Relaxed structures from a DFT study of these cases:
- the reaction Hf(N2H4)* + N2H4(g) → Hf(N2H4)2* at a top Hf atom (originally bonded to 6 F; already out on the surface, 6.3 Å from its lattice site) on fluorinated monoclinic HfO2(-111), with 18.3 F per nm²
- the reaction Hf(N2H4)2* + 4 F* → Hf vacancy + HfF4(N2H4)2(g) at a top Hf atom (originally bonded to 6 F; already out on the surface, 6.3 Å from its lattice site) on fluorinated monoclinic HfO2(-111), with 18.3 F per nm²
- the reaction Hf* + 4 F* → Hf vacancy + HfF4(g) at a top Hf atom (originally bonded to 6 F; already out on the surface, 6.3 Å from its lattice site) on fluorinated monoclinic HfO2(-111), with 18.3 F per nm²
- the reaction Hf* + 4 F* + 2 N2H4(g) → Hf vacancy + HfF4(N2H4)2(g) at a top Hf atom (originally bonded to 6 F; already out on the surface, 6.3 Å from its lattice site) on fluorinated monoclinic HfO2(-111), with 18.3 F per nm²
- a top Hf atom (originally bonded to 6 F; already out on the surface, 6.3 Å from its lattice site) carrying 1 N2H4 on fluorinated monoclinic HfO2(-111), with 18.3 F per nm²
- a top Hf atom (originally bonded to 6 F; already out on the surface, 6.3 Å from its lattice site) carrying 2 N2H4 on fluorinated monoclinic HfO2(-111), with 18.3 F per nm²

They can include metastable forms and reference structures, such as a clean host or a free molecule. Learned potentials proposed many of the starting structures, and made any amorphous part.

A slab (F48H8Hf36N4O48), relaxed in r2SCAN+rVV10 with the first 48 atoms held:
144
Lattice="11.8704 0 0 -4.9449 11.0328 0 0 0 30" pbc="T T F"
F 9.338 1.95 6.002
F 3.736 5.632 6
F -1.868 9.308 6
F 6.496 1.331 6.55
F 0.893 5.012 6.549
F 7.156 8.689 6.55
F 2.478 2.904 6.79
F 8.741 6.584 6.793
F 3.136 10.257 6.793
F -0.059 2.375 6.91
F 6.208 6.051 6.912
F 0.603 9.726 6.913
F 7.902 3.656 7.112
F 2.297 7.333 7.113
F -3.308 11.009 7.113
F 10.588 0.273 7.436
F 4.982 3.952 7.436
F -0.624 7.63 7.437
O 4.238 0.622 7.831
Hf 9.644 2.478 7.787
O -1.368 4.301 7.831
Hf 4.039 6.155 7.787
O 4.898 7.978 7.832
Hf -1.566 9.832 7.787
Hf 6.326 0.195 8.047
Hf 0.721 3.875 8.045
Hf 6.986 7.552 8.046
Hf 3.796 2.488 8.232
Hf -1.809 6.166 8.234
Hf 4.457 9.844 8.233
F 8.348 0.873 8.5
F 2.743 4.551 8.499
F -2.862 8.229 8.502
Hf 0.484 0.349 8.714
Hf 6.749 4.027 8.713
Hf 1.143 7.705 8.713
F 1.806 2.053 8.871
O 5.873 2.157 8.941
F 8.072 5.729 8.873
O 0.267 5.835 8.941
F 2.467 9.407 8.875
O 6.533 9.512 8.942
O -0.677 2.062 9.205
O 5.588 5.74 9.205
O -0.017 9.419 9.206
O 8.494 3.226 9.455
O 2.889 6.904 9.455
O -2.716 10.583 9.456
O 3.797 2.895 10.188
O -1.786 6.599 10.172
O 4.484 10.254 10.174
O 6.598 0.194 10.485
O 1.016 3.857 10.542
O 7.275 7.575 10.502
O 0.22 0.254 10.803
O 6.479 3.938 10.822
O 0.88 7.61 10.824
Hf 5.482 1.983 11.105
Hf -0.1 5.65 11.122
Hf 6.174 9.33 11.116
O 4.208 0.414 11.296
Hf -0.278 2.305 11.321
O -1.398 4.101 11.263
Hf 5.974 6 11.302
O 4.868 7.779 11.264
Hf 0.38 9.671 11.323
Hf -2.684 10.834 11.45
O 9.607 1.692 11.527
Hf 8.543 3.504 11.499
O 4.026 5.342 11.54
Hf 2.932 7.126 11.501
O -1.56 9.054 11.549
Hf 8.376 0.106 11.691
Hf -2.827 7.476 11.737
Hf 2.762 3.754 11.79
O 8.029 5.565 11.98
O 2.437 9.194 12.001
O 1.819 1.78 12.072
O 7.216 1.885 12.317
O 1.648 5.582 12.363
O -3.937 9.29 12.363
O -1.151 6.527 12.647
O 4.479 2.846 12.696
O 5.166 10.246 12.663
O -0.32 2.498 13.305
O 5.989 6.297 13.356
O 0.476 10.015 13.401
O 8.592 3.67 13.579
O 3.285 7.367 13.592
F -2.246 10.897 13.596
O 3.097 11.008 13.818
O 2.361 3.627 13.946
O -3.224 7.28 13.883
Hf 7.697 5.436 14.081
Hf 2.207 9.115 14.087
Hf 1.185 1.81 14.218
F 0.808 7.44 14.19
F 6.31 3.752 14.317
Hf 7.72 1.995 14.406
F -0.022 5.094 14.514
O -4.677 11.009 14.524
F 5.659 1.338 14.628
Hf 2 5.629 14.646
F 6.222 8.667 14.604
Hf 5.199 10.785 14.632
Hf 4.341 3.264 14.714
Hf -1.225 6.842 14.68
Hf -3.534 9.251 14.696
O -1.462 8.816 14.838
O 9.611 1.612 15.027
O 4.033 5.209 14.96
F 3.284 1.556 15.131
Hf 4.852 7.039 15.095
Hf -0.6 10.629 15.191
F 3.979 9.194 15.287
F 9.305 5.47 15.476
F 6.616 5.958 15.728
F 1.14 9.568 15.764
F 2.69 7.187 15.869
F 0.833 2.305 16.037
F -2.576 10.577 16.001
F 7.965 3.218 16.127
H -1.163 3.968 16.173
F 7.59 0.803 16.261
F 8.036 8.318 16.327
F 1.725 4.804 16.351
F 5.02 3.058 16.524
F -0.458 6.759 16.461
F 5.181 10.972 16.759
F 5.059 7.479 16.929
F 4.721 0.152 16.982
N -1.19 3.419 17.031
Hf 9.176 1.8 17.215
H -0.239 3.373 17.39
H 9.34 4.833 17.602
H 6.513 2.35 17.92
N 9.719 3.964 17.969
H 6.396 0.259 18.369
N 7.301 2.036 18.493
F 9.941 1.401 18.931
H -1.702 4.128 18.863
N 6.899 0.769 19.092
H 7.751 0.259 19.312
H 7.369 2.699 19.26

A slab (F48H8Hf36N4O48), relaxed in r2SCAN+rVV10 with the first 48 atoms held:
144
Lattice="11.8704 0 0 -4.9449 11.0328 0 0 0 30" pbc="T T F"
F 9.338 1.95 6.002
F 3.736 5.632 6
F -1.868 9.308 6
F 6.496 1.331 6.55
F 0.893 5.012 6.549
F 7.156 8.689 6.55
F 2.478 2.904 6.79
F 8.741 6.584 6.793
F 3.136 10.257 6.793
F -0.059 2.375 6.91
F 6.208 6.051 6.912
F 0.603 9.726 6.913
F 7.902 3.656 7.112
F 2.297 7.333 7.113
F -3.308 11.009 7.113
F 10.588 0.273 7.436
F 4.982 3.952 7.436
F -0.624 7.63 7.437
O 4.238 0.622 7.831
Hf 9.644 2.478 7.787
O -1.368 4.301 7.831
Hf 4.039 6.155 7.787
O 4.898 7.978 7.832
Hf -1.566 9.832 7.787
Hf 6.326 0.195 8.047
Hf 0.721 3.875 8.045
Hf 6.986 7.552 8.046
Hf 3.796 2.488 8.232
Hf -1.809 6.166 8.234
Hf 4.457 9.844 8.233
F 8.348 0.873 8.5
F 2.743 4.551 8.499
F -2.862 8.229 8.502
Hf 0.484 0.349 8.714
Hf 6.749 4.027 8.713
Hf 1.143 7.705 8.713
F 1.806 2.053 8.871
O 5.873 2.157 8.941
F 8.072 5.729 8.873
O 0.267 5.835 8.941
F 2.467 9.407 8.875
O 6.533 9.512 8.942
O -0.677 2.062 9.205
O 5.588 5.74 9.205
O -0.017 9.419 9.206
O 8.494 3.226 9.455
O 2.889 6.904 9.455
O -2.716 10.583 9.456
O 3.833 2.912 10.163
O -1.8 6.588 10.18
O 4.475 10.248 10.178
O 6.61 0.186 10.487
O 0.991 3.896 10.501
O 7.268 7.58 10.518
O 0.18 0.229 10.8
O 6.484 3.934 10.823
O 0.878 7.605 10.823
Hf 5.493 1.971 11.094
Hf -0.128 5.653 11.113
Hf 6.178 9.329 11.109
O 4.211 0.409 11.272
Hf -0.243 2.293 11.33
O -1.397 4.087 11.282
Hf 5.959 5.989 11.301
O 4.857 7.777 11.287
Hf 0.358 9.668 11.315
Hf 8.55 3.495 11.503
O 4.013 5.342 11.545
Hf 2.932 7.119 11.489
O -1.572 9.047 11.541
Hf -2.704 10.875 11.47
O 9.629 1.684 11.577
Hf 8.376 0.104 11.702
Hf 2.734 3.702 11.727
O 1.821 1.807 11.836
Hf -2.836 7.489 11.755
O 8.013 5.566 11.989
O 2.441 9.182 12.01
O 7.216 1.866 12.328
O 1.625 5.587 12.373
O -3.958 9.32 12.398
O 4.483 2.822 12.666
O -1.169 6.517 12.666
O 5.162 10.229 12.666
O -0.198 2.614 13.333
O 5.964 6.3 13.37
O 0.449 9.994 13.393
O 8.562 3.664 13.572
O 3.205 7.306 13.646
F -2.177 10.849 13.59
O 2.329 3.574 13.799
O 3.075 10.99 13.849
O -3.25 7.306 13.885
Hf 7.685 5.433 14.078
Hf 2.163 9.119 14.068
F 0.774 7.428 14.221
F 6.281 3.726 14.348
Hf 7.697 1.998 14.423
Hf 1.976 5.559 14.505
O 0.285 0.159 14.639
F 5.572 1.314 14.62
F -0.034 5.093 14.555
F 6.211 8.723 14.622
Hf 5.208 10.744 14.612
Hf 4.272 3.196 14.665
Hf -1.259 6.853 14.696
Hf -3.546 9.332 14.681
Hf 0.888 2.219 14.794
O 9.629 1.605 14.915
O 3.984 5.144 14.911
O -1.482 8.809 14.892
Hf 4.819 6.975 15.073
F 3.021 1.62 15.181
Hf -0.636 10.626 15.196
F 3.934 9.101 15.272
F 9.28 5.473 15.438
F 6.595 5.941 15.733
F 1.127 9.589 15.764
F 1.597 3.952 15.982
F 2.523 6.849 15.97
F -2.58 10.573 16.048
F 8.087 3.28 16.087
F 7.668 0.931 16.314
F 8.006 8.363 16.296
F -0.325 2.29 16.425
F 4.945 3.033 16.478
F -0.532 6.676 16.503
F 5.157 10.928 16.702
F 4.966 7.385 16.916
F 4.686 0.206 16.957
H -1.235 4.538 17.024
Hf 9.444 1.893 17.074
H 8.41 5.018 17.602
N -1.751 4.023 17.742
H 6.886 2.629 18.03
N 9.096 4.855 18.334
N 7.719 2.294 18.516
H -1.08 3.815 18.479
H -2.363 5.765 18.53
H 6.843 0.502 18.556
F 10.219 1.452 18.776
N 7.308 1.097 19.239
H 7.941 3.009 19.208
H 8.166 0.63 19.521

A slab (F48H8Hf36N4O48), relaxed in r2SCAN+rVV10 with the first 48 atoms held:
144
Lattice="11.8704 0 0 -4.9449 11.0328 0 0 0 30" pbc="T T F"
F 9.338 1.95 6.002
F 3.736 5.632 6
F -1.868 9.308 6
F 6.496 1.331 6.55
F 0.893 5.012 6.549
F 7.156 8.689 6.55
F 2.478 2.904 6.79
F 8.741 6.584 6.793
F 3.136 10.257 6.793
F -0.059 2.375 6.91
F 6.208 6.051 6.912
F 0.603 9.726 6.913
F 7.902 3.656 7.112
F 2.297 7.333 7.113
F -3.308 11.009 7.113
F 10.588 0.273 7.436
F 4.982 3.952 7.436
F -0.624 7.63 7.437
O 4.238 0.622 7.831
Hf 9.644 2.478 7.787
O -1.368 4.301 7.831
Hf 4.039 6.155 7.787
O 4.898 7.978 7.832
Hf -1.566 9.832 7.787
Hf 6.326 0.195 8.047
Hf 0.721 3.875 8.045
Hf 6.986 7.552 8.046
Hf 3.796 2.488 8.232
Hf -1.809 6.166 8.234
Hf 4.457 9.844 8.233
F 8.348 0.873 8.5
F 2.743 4.551 8.499
F -2.862 8.229 8.502
Hf 0.484 0.349 8.714
Hf 6.749 4.027 8.713
Hf 1.143 7.705 8.713
F 1.806 2.053 8.871
O 5.873 2.157 8.941
F 8.072 5.729 8.873
O 0.267 5.835 8.941
F 2.467 9.407 8.875
O 6.533 9.512 8.942
O -0.677 2.062 9.205
O 5.588 5.74 9.205
O -0.017 9.419 9.206
O 8.494 3.226 9.455
O 2.889 6.904 9.455
O -2.716 10.583 9.456
O 3.794 2.894 10.186
O -1.788 6.597 10.174
O 4.486 10.25 10.174
O 6.595 0.192 10.483
O 1.014 3.855 10.542
O 7.277 7.576 10.506
O 0.221 0.253 10.803
O 6.478 3.94 10.82
O 0.878 7.609 10.823
Hf 5.48 1.984 11.103
Hf -0.101 5.649 11.122
Hf 6.176 9.33 11.119
O 4.207 0.414 11.302
Hf -0.281 2.303 11.323
O -1.397 4.099 11.269
Hf 5.974 6.001 11.303
O 4.869 7.78 11.266
Hf 0.379 9.67 11.321
O 9.605 1.692 11.521
Hf 8.541 3.505 11.499
O 4.026 5.342 11.538
Hf 2.932 7.124 11.498
O -1.561 9.054 11.548
Hf -2.684 10.834 11.452
Hf 8.377 0.107 11.685
Hf -2.826 7.474 11.74
Hf 2.76 3.755 11.788
O 8.029 5.565 11.983
O 2.435 9.189 11.996
O 1.814 1.781 12.08
O 7.217 1.89 12.304
O 1.648 5.582 12.36
O -3.935 9.291 12.37
O -1.15 6.525 12.65
O 4.473 2.851 12.689
O 5.176 10.25 12.666
O -0.341 2.474 13.31
O 5.99 6.298 13.358
O 0.474 10.006 13.402
O 8.596 3.671 13.582
O 3.289 7.365 13.592
F -2.243 10.89 13.602
O 3.096 11.002 13.796
O 2.358 3.629 13.946
O -3.222 7.277 13.889
Hf 7.698 5.434 14.084
Hf 2.212 9.114 14.078
Hf 1.176 1.815 14.225
F 0.813 7.435 14.188
F 6.305 3.754 14.319
Hf 7.713 1.993 14.393
F -0.015 5.091 14.519
F 5.623 1.341 14.573
F 6.227 8.664 14.612
Hf 5.205 10.787 14.637
O -4.667 11.008 14.551
Hf 4.334 3.258 14.709
Hf 2.003 5.63 14.65
Hf -1.222 6.833 14.685
Hf -3.525 9.249 14.7
O -1.454 8.811 14.833
O 4.037 5.206 14.963
F 3.271 1.551 15.136
O 9.582 1.587 15.063
Hf 4.854 7.038 15.094
Hf -0.591 10.627 15.185
F 3.978 9.197 15.283
F 9.307 5.463 15.48
F 6.619 5.959 15.731
F 1.138 9.546 15.764
F 2.698 7.189 15.872
F 0.828 2.334 16.035
F -2.548 10.564 16.019
F 7.925 3.166 16.14
F 7.481 0.797 16.153
H -1.218 3.819 16.188
F 8.047 8.32 16.334
F 1.74 4.815 16.359
F 4.994 3.021 16.525
F -0.443 6.78 16.462
F 5.166 10.941 16.777
F 5.059 7.484 16.932
F 4.773 0.162 16.982
N -1.259 3.306 17.067
Hf 9.062 1.697 17.277
H -0.322 3.292 17.458
H 9.262 4.748 17.552
H 6.291 1.85 17.905
N 9.616 3.883 17.95
H 1.891 10.812 18.185
N 7.139 1.773 18.474
N 7.562 0.384 18.56
H 10.028 4.049 18.86
F 9.942 1.519 19
H 6.975 2.177 19.388
H 7.803 0.144 19.512

A slab (F48H8Hf36N4O48), relaxed in r2SCAN+rVV10 with the first 48 atoms held:
144
Lattice="11.8704 0 0 -4.9449 11.0328 0 0 0 30" pbc="T T F"
F 9.338 1.95 6.002
F 3.736 5.632 6
F -1.868 9.308 6
F 6.496 1.331 6.55
F 0.893 5.012 6.549
F 7.156 8.689 6.55
F 2.478 2.904 6.79
F 8.741 6.584 6.793
F 3.136 10.257 6.793
F -0.059 2.375 6.91
F 6.208 6.051 6.912
F 0.603 9.726 6.913
F 7.902 3.656 7.112
F 2.297 7.333 7.113
F -3.308 11.009 7.113
F 10.588 0.273 7.436
F 4.982 3.952 7.436
F -0.624 7.63 7.437
O 4.238 0.622 7.831
Hf 9.644 2.478 7.787
O -1.368 4.301 7.831
Hf 4.039 6.155 7.787
O 4.898 7.978 7.832
Hf -1.566 9.832 7.787
Hf 6.326 0.195 8.047
Hf 0.721 3.875 8.045
Hf 6.986 7.552 8.046
Hf 3.796 2.488 8.232
Hf -1.809 6.166 8.234
Hf 4.457 9.844 8.233
F 8.348 0.873 8.5
F 2.743 4.551 8.499
F -2.862 8.229 8.502
Hf 0.484 0.349 8.714
Hf 6.749 4.027 8.713
Hf 1.143 7.705 8.713
F 1.806 2.053 8.871
O 5.873 2.157 8.941
F 8.072 5.729 8.873
O 0.267 5.835 8.941
F 2.467 9.407 8.875
O 6.533 9.512 8.942
O -0.677 2.062 9.205
O 5.588 5.74 9.205
O -0.017 9.419 9.206
O 8.494 3.226 9.455
O 2.889 6.904 9.455
O -2.716 10.583 9.456
O 3.79 2.884 10.2
O -1.775 6.612 10.167
O 4.482 10.268 10.162
O 6.6 0.203 10.486
O 1.031 3.852 10.546
O 7.271 7.563 10.481
O 0.221 0.265 10.799
O 6.482 3.934 10.825
O 0.885 7.61 10.828
Hf 5.492 1.985 11.119
Hf -0.099 5.649 11.123
Hf 6.181 9.318 11.079
O -1.412 4.112 11.19
O 4.205 0.423 11.292
Hf -0.273 2.314 11.301
Hf 5.971 5.994 11.299
O 4.869 7.773 11.255
Hf 0.373 9.677 11.323
Hf 8.546 3.506 11.501
O 4.021 5.337 11.543
Hf 2.933 7.129 11.504
O -1.558 9.056 11.542
Hf -2.692 10.851 11.471
O 9.623 1.697 11.553
Hf 8.367 0.117 11.689
Hf -2.825 7.483 11.718
Hf 2.765 3.742 11.807
O 8.034 5.572 11.973
O 2.44 9.205 12
O 1.776 1.768 12.164
O -3.945 9.288 12.325
O 7.221 1.88 12.352
O 1.654 5.584 12.375
O -1.146 6.528 12.645
O 5.146 10.208 12.606
O 4.504 2.854 12.716
O -0.311 2.754 13.251
O 5.99 6.287 13.355
O 0.481 10.029 13.399
O 8.579 3.683 13.576
O 3.278 7.378 13.605
F -2.153 10.781 13.564
O 3.119 11.012 13.84
O -3.213 7.316 13.859
O 2.356 3.638 13.956
Hf 7.708 5.458 14.073
Hf 2.203 9.14 14.086
F 0.817 7.465 14.208
Hf 1.022 1.992 14.303
O 0.307 0.055 14.35
Hf 7.793 2.006 14.478
F 6.36 3.737 14.502
F -0.001 5.122 14.518
Hf 5.227 10.72 14.537
Hf 2.011 5.646 14.639
F 6.231 8.697 14.553
F 5.708 1.348 14.736
Hf 4.339 3.261 14.738
Hf -1.216 6.859 14.675
Hf -3.513 9.295 14.651
O 9.765 1.606 14.822
O 4.049 5.214 14.931
O -1.448 8.813 14.925
F 3.195 1.57 15.062
Hf 4.859 7.043 15.101
Hf -0.615 10.648 15.199
F 3.987 9.177 15.291
F 9.309 5.516 15.442
F 6.644 6.004 15.726
F 1.171 9.641 15.766
F 2.699 7.131 15.91
F -2.626 10.626 15.972
F 0.088 2.251 16.083
F 8.307 3.242 16.154
F 1.747 4.65 16.281
F 7.993 8.39 16.286
F 7.968 0.896 16.352
F -0.424 6.716 16.458
F 4.849 3.067 16.582
F 5.488 10.94 16.598
H -0.821 4.54 16.714
F 5.072 7.485 16.929
F 4.649 0.175 16.983
Hf 9.826 1.905 16.96
N -1.238 4.007 17.48
H 8.97 5.076 17.607
H 6.669 3.072 18.022
H 6.603 1.474 18.12
H -0.461 3.776 18.097
N -2.153 4.825 18.248
H -1.678 5.698 18.466
F 10.827 1.531 18.558
N 6.905 2.298 18.637
N 8.359 2.238 18.694
H 8.666 3.138 19.083
H 8.585 1.565 19.423

A slab (F48H8Hf36N4O48), relaxed in r2SCAN+rVV10 with the first 48 atoms held:
144
Lattice="11.8704 0 0 -4.9449 11.0328 0 0 0 30" pbc="T T F"
F 9.338 1.95 6.002
F 3.736 5.632 6
F -1.868 9.308 6
F 6.496 1.331 6.55
F 0.893 5.012 6.549
F 7.156 8.689 6.55
F 2.478 2.904 6.79
F 8.741 6.584 6.793
F 3.136 10.257 6.793
F -0.059 2.375 6.91
F 6.208 6.051 6.912
F 0.603 9.726 6.913
F 7.902 3.656 7.112
F 2.297 7.333 7.113
F -3.308 11.009 7.113
F 10.588 0.273 7.436
F 4.982 3.952 7.436
F -0.624 7.63 7.437
O 4.238 0.622 7.831
Hf 9.644 2.478 7.787
O -1.368 4.301 7.831
Hf 4.039 6.155 7.787
O 4.898 7.978 7.832
Hf -1.566 9.832 7.787
Hf 6.326 0.195 8.047
Hf 0.721 3.875 8.045
Hf 6.986 7.552 8.046
Hf 3.796 2.488 8.232
Hf -1.809 6.166 8.234
Hf 4.457 9.844 8.233
F 8.348 0.873 8.5
F 2.743 4.551 8.499
F -2.862 8.229 8.502
Hf 0.484 0.349 8.714
Hf 6.749 4.027 8.713
Hf 1.143 7.705 8.713
F 1.806 2.053 8.871
O 5.873 2.157 8.941
F 8.072 5.729 8.873
O 0.267 5.835 8.941
F 2.467 9.407 8.875
O 6.533 9.512 8.942
O -0.677 2.062 9.205
O 5.588 5.74 9.205
O -0.017 9.419 9.206
O 8.494 3.226 9.455
O 2.889 6.904 9.455
O -2.716 10.583 9.456
O 3.782 2.907 10.194
O -1.787 6.568 10.171
O 4.48 10.304 10.155
O 6.581 0.209 10.467
O 1.009 3.858 10.532
O 7.27 7.552 10.462
O 0.213 0.261 10.8
O 6.48 3.943 10.814
O 0.873 7.608 10.821
Hf 5.459 2.003 11.112
Hf -0.072 5.648 11.119
Hf 6.149 9.316 11.067
O 4.869 7.772 11.185
O 4.197 0.42 11.284
Hf -0.274 2.301 11.26
O -1.371 4.084 11.321
Hf 5.965 5.988 11.291
Hf 0.369 9.674 11.298
Hf 8.541 3.505 11.52
O 4.025 5.357 11.537
Hf 2.93 7.143 11.513
Hf -2.678 10.842 11.492
O 9.654 1.697 11.602
O -1.577 9.04 11.555
Hf 8.34 0.124 11.686
Hf -2.857 7.456 11.697
Hf 2.768 3.784 11.842
O 8.02 5.547 12.003
O 2.41 9.243 11.97
O 1.75 1.813 12.072
O 7.222 1.91 12.28
O -3.976 9.255 12.292
O 1.667 5.592 12.351
O -1.182 6.542 12.624
O 5.086 10.187 12.599
O 4.468 2.865 12.713
O 5.957 6.266 13.343
F -0.212 2.526 13.367
O 0.463 10.006 13.367
O 3.437 7.56 13.516
O 8.68 3.672 13.614
O -2.297 10.904 13.628
O 8.044 0.022 13.873
O -3.245 7.334 13.856
O 2.304 3.597 13.977
F 0.827 7.466 13.96
Hf 7.644 5.389 14.116
Hf 2.21 9.121 14.085
O 0.201 0.016 14.168
Hf 1.461 1.624 14.228
F -0.098 4.987 14.292
Hf 7.673 2.103 14.447
F 6.165 8.7 14.443
Hf -3.531 9.318 14.442
Hf 5.184 10.718 14.524
F 5.668 1.305 14.633
O 6.43 3.772 14.621
Hf -1.214 6.829 14.593
F 9.751 1.628 14.779
Hf 4.472 3.381 14.779
O 3.919 5.284 14.942
Hf 1.799 5.535 14.854
Hf 4.817 7.068 15.015
O -1.528 8.793 15.01
Hf -0.633 10.632 15.036
F 3.351 1.626 15.155
F 3.951 9.262 15.373
F 9.325 5.551 15.453
F 6.677 6.241 15.716
F 1.143 9.633 15.727
F 2.591 7.246 15.752
F -2.806 10.785 15.979
F 0.734 1.787 16.088
F 0.123 6.561 16.076
F 7.705 1.825 16.331
F 7.696 8.94 16.324
F 1.731 4.514 16.439
F 5.866 10.761 16.462
F 4.567 3.151 16.688
F 4.515 0.074 16.889
F 4.942 7.521 16.898
Hf -4.214 10.858 17.66
H 3.224 1.123 17.835
H 2.815 3.172 18.072
H 6.2 8.515 18.113
H 1.228 2.863 18.233
N 2.388 1.248 18.411
H 4.306 9.297 18.364
N 2.138 2.659 18.627
N 6.267 9.345 18.706
F -3.032 9.747 18.678
F -0.274 1.004 18.77
H 4.849 10.719 18.967
N 4.91 9.71 19.068
H 2.645 0.856 19.314
H 6.727 9.038 19.56

A slab (F48H8Hf36N4O48), relaxed in r2SCAN+rVV10 with the first 48 atoms held:
144
Lattice="11.8704 0 0 -4.9449 11.0328 0 0 0 30" pbc="T T F"
F 9.338 1.95 6.002
F 3.736 5.632 6
F -1.868 9.308 6
F 6.496 1.331 6.55
F 0.893 5.012 6.549
F 7.156 8.689 6.55
F 2.478 2.904 6.79
F 8.741 6.584 6.793
F 3.136 10.257 6.793
F -0.059 2.375 6.91
F 6.208 6.051 6.912
F 0.603 9.726 6.913
F 7.902 3.656 7.112
F 2.297 7.333 7.113
F -3.308 11.009 7.113
F 10.588 0.273 7.436
F 4.982 3.952 7.436
F -0.624 7.63 7.437
O 4.238 0.622 7.831
Hf 9.644 2.478 7.787
O -1.368 4.301 7.831
Hf 4.039 6.155 7.787
O 4.898 7.978 7.832
Hf -1.566 9.832 7.787
Hf 6.326 0.195 8.047
Hf 0.721 3.875 8.045
Hf 6.986 7.552 8.046
Hf 3.796 2.488 8.232
Hf -1.809 6.166 8.234
Hf 4.457 9.844 8.233
F 8.348 0.873 8.5
F 2.743 4.551 8.499
F -2.862 8.229 8.502
Hf 0.484 0.349 8.714
Hf 6.749 4.027 8.713
Hf 1.143 7.705 8.713
F 1.806 2.053 8.871
O 5.873 2.157 8.941
F 8.072 5.729 8.873
O 0.267 5.835 8.941
F 2.467 9.407 8.875
O 6.533 9.512 8.942
O -0.677 2.062 9.205
O 5.588 5.74 9.205
O -0.017 9.419 9.206
O 8.494 3.226 9.455
O 2.889 6.904 9.455
O -2.716 10.583 9.456
O 3.785 2.909 10.193
O -1.784 6.577 10.17
O 4.481 10.306 10.16
O 6.583 0.209 10.471
O 1.01 3.86 10.526
O 7.273 7.555 10.466
O 0.214 0.259 10.8
O 6.482 3.944 10.815
O 0.873 7.613 10.817
Hf 5.46 2.004 11.113
Hf -0.072 5.648 11.117
Hf 6.145 9.317 11.073
O 4.87 7.77 11.171
O 4.197 0.42 11.288
Hf -0.271 2.302 11.254
O -1.376 4.087 11.301
Hf 5.97 5.99 11.287
Hf 0.375 9.674 11.291
Hf 8.545 3.502 11.519
O 4.035 5.358 11.549
Hf 2.929 7.143 11.51
Hf -2.678 10.848 11.495
O 9.655 1.692 11.606
O -1.574 9.046 11.564
Hf 8.343 0.122 11.698
Hf -2.852 7.459 11.696
Hf 2.766 3.79 11.839
O 8.025 5.544 12.004
O 2.413 9.241 11.973
O 1.752 1.821 12.067
O 7.222 1.909 12.285
O 1.666 5.599 12.335
O -3.972 9.258 12.294
O -1.18 6.542 12.627
O 5.073 10.162 12.622
O 4.461 2.852 12.712
F -0.232 2.567 13.323
O 5.977 6.293 13.339
O 0.482 10.009 13.359
O 3.456 7.565 13.501
O 8.7 3.668 13.62
O -2.296 10.898 13.658
O 8.054 0.03 13.891
O -3.234 7.349 13.85
O 2.317 3.62 13.973
F 0.82 7.482 13.959
O 0.182 0.044 14.094
Hf 7.66 5.389 14.112
Hf 2.227 9.117 14.093
Hf 1.432 1.662 14.23
F -0.095 5.005 14.307
Hf -3.541 9.338 14.434
Hf 7.683 2.112 14.451
F 6.212 8.711 14.493
Hf 5.208 10.725 14.546
O 6.421 3.782 14.563
Hf -1.211 6.86 14.593
F 5.664 1.317 14.651
Hf 4.464 3.381 14.773
F 9.75 1.617 14.862
O 3.92 5.291 14.939
Hf 1.791 5.525 14.896
Hf 4.824 7.061 14.981
O -1.539 8.832 15.023
Hf -0.618 10.651 14.983
F 3.325 1.62 15.186
F 3.98 9.246 15.369
F 9.332 5.57 15.451
F 6.68 6.217 15.719
F 2.564 7.281 15.715
F 1.169 9.694 15.721
F 0.577 2.182 15.869
F -3.117 10.882 16.019
F 0.11 6.576 16.09
F 7.659 1.921 16.343
F 7.862 8.706 16.346
F 1.799 4.559 16.506
F 6.012 10.565 16.461
F 4.629 3.149 16.672
F 4.887 7.427 16.888
F -0.593 10.97 16.886
H 1.323 2.47 17.789
Hf -4.165 10.346 17.82
H 3.177 0.629 18.093
H 2.904 2.733 18.057
H 6.715 6.846 18.122
H 5.573 8.564 18.206
N 2.296 0.882 18.548
N 2.069 2.311 18.455
N 6.422 8.703 18.759
F -2.842 9.338 18.775
H 7.988 7.486 18.919
F 11.536 0.349 18.962
N 6.979 7.371 18.951
H 2.422 0.673 19.536
H 6.107 9.019 19.673
